Simulation summary

Calculations on an adlayer of Me-amd on Al-terminated θ-CuAl2(001) (1.83 nm² cell, Me-amd: N,N'-dimethylacetamidinate) with optB88-vdW//rev-vdW-DF2 (remark: not checked against measurements; the surface itself rearranges; a forced packing, past saturation) yield a mean formation energy per adsorbate (4.4 per nm², against CH4(g), NH3(g) and H2(g)) of 3.37 eV.

Calculations on Al(CH$_{3}$) on NiAl(110) with mixed Al/Ni termination (0.94 nm² cell) with r²SCAN+rVV10//rev-vdW-DF2 (remark: not checked against measurements) yield a mean formation energy per adsorbate (1.1 per nm², against Al(s), CH4(g) and H2(g)) of -0.39 eV, a mean formation energy per adsorbate (2.1 per nm², against Al(s), CH4(g) and H2(g)) of -0.44 eV, a mean formation energy per adsorbate (3.2 per nm², against Al(s), CH4(g) and H2(g)) of -0.45 eV, a mean formation energy per adsorbate (4.3 per nm², against Al(s), CH4(g) and H2(g)) of -0.47 eV, a mean formation energy per adsorbate (5.3 per nm², against Al(s), CH4(g) and H2(g)) of -0.47 eV and a mean formation energy per adsorbate (6.4 per nm², against Al(s), CH4(g) and H2(g)) of -0.46 eV.

Calculations on SiCl adsorbed on Co(0001) (0.85 nm² cell) with RPBE//rev-vdW-DF2 (remark: not checked against measurements; at best metastable in rev-vdW-DF2; a forced packing, past saturation) yield a mean formation energy per adsorbate (11.8 per nm², against SiH4(g), HCl(g) and H2(g)) of -0.47 eV and a mean formation energy per adsorbate (12.9 per nm², against SiH4(g), HCl(g) and H2(g)) of -0.02 eV.

With rev-vdW-DF2, we obtain for Si-terminated tetragonal MoSi$_{2}$(112) with an adlayer of H atoms (1.24 nm² cell) (remark: not checked against measurements; the surface itself rearranges; at best metastable in rev-vdW-DF2; may be far too high, as forms that rebuild the surface were set aside) a mean formation energy per adsorbate (23.4 per nm², against H2(g)) of 0.01 eV.

With rev-vdW-DF2, we obtain for an adlayer of atomic O on Ru(10-11) (0.93 nm² cell) (remark: the surface itself rearranges; at best metastable in rev-vdW-DF2; a forced packing, past saturation; may be far too high, as forms that rebuild the surface were set aside) a mean formation energy per adsorbate (17.3 per nm², against O2(g)) of -1.80 eV.

Calculations on an adlayer of Me-amd on Si-terminated MnP-type RhSi(011) (axes b < a < c) (1.58 nm² cell, Me-amd: N,N'-dimethylacetamidinate) with RPBE//rev-vdW-DF2 (remark: not checked against measurements) yield a mean formation energy per adsorbate (0.6 per nm², against CH4(g), NH3(g) and H2(g)) of 4.40 eV, a mean formation energy per adsorbate (1.3 per nm², against CH4(g), NH3(g) and H2(g)) of 4.51 eV, a mean formation energy per adsorbate (1.9 per nm², against CH4(g), NH3(g) and H2(g)) of 4.71 eV, a mean formation energy per adsorbate (2.5 per nm², against CH4(g), NH3(g) and H2(g)) of 4.87 eV, a mean formation energy per adsorbate (3.2 per nm², against CH4(g), NH3(g) and H2(g)) of 5.18 eV and a mean formation energy per adsorbate (3.8 per nm², against CH4(g), NH3(g) and H2(g)) of 5.56 eV.

With rev-vdW-DF2, we obtain for Si-terminated NbSi$_{2}$(10-12) with an adlayer of Nb atoms (1.53 nm² cell) (remark: not checked against measurements; the surface itself rearranges; at best metastable in rev-vdW-DF2; may be far too high, as forms that rebuild the surface were set aside) a mean formation energy per adsorbate (16.9 per nm², against Nb(s)) of 0.27 eV.

With optB88-vdW//rev-vdW-DF2, we obtain for an adsorbate layer of NH on Si-terminated C54-type TiSi$_{2}$(111) (1.36 nm² cell) (remark: not checked against measurements) a mean formation energy per adsorbate (0.7 per nm², against NH3(g) and H2(g)) of -0.54 eV.

With rev-vdW-DF2, we obtain for the NH$_{2}$ adlayer on the Sc/Si-terminated ScSi(010) surface (c < a < b) (1.16 nm² cell) (remark: not checked against measurements; the surface itself rearranges) a mean formation energy per adsorbate (8.6 per nm², against NH3(g) and H2(g)) of -0.99 eV and a mean formation energy per adsorbate (10.3 per nm², against NH3(g) and H2(g)) of -0.86 eV.

With optB88-vdW//rev-vdW-DF2, we obtain for an adlayer of atomic N on Rh(211) (1.07 nm² cell) (remark: the surface itself rearranges) a mean formation energy per adsorbate (9.4 per nm², against N2(g)) of -0.04 eV, a mean formation energy per adsorbate (13.1 per nm², against N2(g)) of 0.34 eV and a mean formation energy per adsorbate (18.7 per nm², against N2(g)) of 0.77 eV.

Calculations on an adlayer of atomic Cl on Ni/Si-terminated NiSi(010) (axes b < a < c) (1.16 nm² cell) with r²SCAN+rVV10//rev-vdW-DF2 (remark: not checked against measurements; the surface itself rearranges; at best metastable in rev-vdW-DF2) yield a mean formation energy per adsorbate (12.1 per nm², against Cl2(g)) of -1.55 eV.

Calculations on an adlayer of EtCp on Al-terminated RuAl(100) (1.61 nm² cell) with RPBE//rev-vdW-DF2 (remark: not checked against measurements) yield a mean formation energy per adsorbate (0.6 per nm², against CH4(g) and H2(g)) of 7.63 eV, a mean formation energy per adsorbate (1.2 per nm², against CH4(g) and H2(g)) of 7.64 eV, a mean formation energy per adsorbate (1.9 per nm², against CH4(g) and H2(g)) of 7.69 eV, a mean formation energy per adsorbate (2.5 per nm², against CH4(g) and H2(g)) of 7.70 eV, a mean formation energy per adsorbate (3.1 per nm², against CH4(g) and H2(g)) of 8.07 eV and a mean formation energy per adsorbate (4.3 per nm², against CH4(g) and H2(g)) of 8.61 eV.

With RPBE//rev-vdW-DF2, we obtain for CN on IrAl(110) with mixed Al/Ir termination (1.02 nm² cell) (remark: not checked against measurements) a mean formation energy per adsorbate (7.8 per nm², against CH4(g), NH3(g) and H2(g)) of 2.92 eV and a mean formation energy per adsorbate (11.7 per nm², against CH4(g), NH3(g) and H2(g)) of 3.55 eV.

Calculations on Si-covered CoSi$_{2}$(110) surface with Co/Si termination (atomic Si adlayer) (1.21 nm² cell) with r²SCAN+rVV10//rev-vdW-DF2 (remark: not checked against measurements; lies above a mixture of thinner and denser layers in rev-vdW-DF2) yield a mean formation energy per adsorbate (2.5 per nm², against SiH4(g) and H2(g)) of -0.28 eV, a mean formation energy per adsorbate (4.9 per nm², against SiH4(g) and H2(g)) of -0.32 eV, a mean formation energy per adsorbate (7.4 per nm², against SiH4(g) and H2(g)) of -0.27 eV and a mean formation energy per adsorbate (9.9 per nm², against SiH4(g) and H2(g)) of -0.30 eV.

Calculations on N(CH$_{3}$)$_{2}$ on TiN(100) with mixed N/Ti termination (1.07 nm² cell) with rev-vdW-DF2 (remark: not checked against measurements) yield a mean formation energy per adsorbate (0.9 per nm², against CH4(g), NH3(g) and H2(g)) of 1.26 eV, a mean formation energy per adsorbate (1.9 per nm², against CH4(g), NH3(g) and H2(g)) of 1.21 eV, a mean formation energy per adsorbate (2.8 per nm², against CH4(g), NH3(g) and H2(g)) of 1.19 eV, a mean formation energy per adsorbate (3.7 per nm², against CH4(g), NH3(g) and H2(g)) of 1.18 eV, a mean formation energy per adsorbate (4.7 per nm², against CH4(g), NH3(g) and H2(g)) of 1.27 eV and a mean formation energy per adsorbate (5.6 per nm², against CH4(g), NH3(g) and H2(g)) of 1.44 eV.

Calculations on an adsorbed CN layer on the Si-terminated (210) surface of HfSi (lattice constants b < c < a) (1.07 nm² cell) with optB88-vdW//rev-vdW-DF2 (remark: not checked against measurements; the surface itself rearranges; at best metastable in rev-vdW-DF2) yield a mean formation energy per adsorbate (9.4 per nm², against CH4(g), NH3(g) and H2(g)) of 2.45 eV.

Calculations on an adlayer of CHC on Si-terminated IrSi(011) (axes b < a < c) (1.57 nm² cell) with RPBE//rev-vdW-DF2 (remark: not checked against measurements; the surface itself rearranges; a forced packing, past saturation) yield a mean formation energy per adsorbate (12.7 per nm², against CH4(g) and H2(g)) of 4.90 eV.

With RPBE//rev-vdW-DF2, we obtain for an adlayer of atomic P on Si-terminated PtSi(011) (axes b < a < c) (1.58 nm² cell) (remark: not checked against measurements; the surface itself rearranges) a mean formation energy per adsorbate (12.7 per nm², against PH3(g) and H2(g)) of 0.01 eV and a mean formation energy per adsorbate (15.2 per nm², against PH3(g) and H2(g)) of 0.14 eV.

Calculations on an adlayer of atomic Si on Si-terminated Mo3Si(110) (1.35 nm² cell) with rev-vdW-DF2 (remark: not checked against measurements) yield a mean formation energy per adsorbate (0.7 per nm², against SiH4(g) and H2(g)) of -0.57 eV, a mean formation energy per adsorbate (3.0 per nm², against SiH4(g) and H2(g)) of -0.58 eV, a mean formation energy per adsorbate (5.9 per nm², against SiH4(g) and H2(g)) of -0.55 eV, a mean formation energy per adsorbate (8.9 per nm², against SiH4(g) and H2(g)) of -0.42 eV, a mean formation energy per adsorbate (11.8 per nm², against SiH4(g) and H2(g)) of -0.33 eV and a mean formation energy per adsorbate (14.8 per nm², against SiH4(g) and H2(g)) of -0.25 eV.

With RPBE//rev-vdW-DF2, we obtain for an adlayer of CHC on Si-terminated TiSi(210) (axes b < c < a) (0.97 nm² cell) (remark: not checked against measurements; the surface itself rearranges; at best metastable in rev-vdW-DF2; lies above a mixture of thinner and denser layers in rev-vdW-DF2) a mean formation energy per adsorbate (8.2 per nm², against CH4(g) and H2(g)) of 4.13 eV.

Calculations on F adlayer on the Mo(111) surface (1.2 nm² cell) with RPBE//rev-vdW-DF2 (remark: the surface itself rearranges; at best metastable in rev-vdW-DF2; may be far too high, as forms that rebuild the surface were set aside) yield a mean formation energy per adsorbate (21.6 per nm², against F2(g)) of -2.90 eV.

Calculations on an adlayer of IrCp on Ir(211) (1.09 nm² cell) with r²SCAN+rVV10//rev-vdW-DF2 (remark: not checked against measurements; at best metastable in rev-vdW-DF2; a forced packing, past saturation) yield a mean formation energy per adsorbate (4.6 per nm², against Ir(s), CH4(g) and H2(g)) of 5.84 eV.

With r²SCAN+rVV10//rev-vdW-DF2, we obtain for F adlayer on CsCl-type RuSi (110) with a mixed Ru–Si termination (0.97 nm² cell) (remark: not checked against measurements; the surface itself rearranges; at best metastable in rev-vdW-DF2; lies above a mixture of thinner and denser layers in rev-vdW-DF2; may be too high, as it was run without spin; may be far too high, as forms that rebuild the surface were set aside) a mean formation energy per adsorbate (14.4 per nm², against F2(g)) of -3.39 eV.

With r²SCAN+rVV10//rev-vdW-DF2, we obtain for an adlayer of NH on Al/Sc-terminated Al3Sc(111) (1.16 nm² cell) (remark: not checked against measurements; lies above a mixture of thinner and denser layers in rev-vdW-DF2) a mean formation energy per adsorbate (8.6 per nm², against NH3(g) and H2(g)) of -1.24 eV and a mean formation energy per adsorbate (12.1 per nm², against NH3(g) and H2(g)) of -1.15 eV.